Task: estimate the HSE06 result for MgMoN2 (space group P6_3/mmc).
Answer: calculated energy band gap 1.24 eV